Co₄FeSi₂Zn in P4/mmm, #123, (100) surface plane, slab: large
functional: RPBE
adsorption energy of H by RPBE: -0.64 eV

HfS₂ in P3̄m1, #164, P_S defect
functional: r²SCAN+rVV10, against HSE06's band edges
peak energy of the acceptor's emission: 0.74 eV
defect's classical barrier to capture: 0.28 eV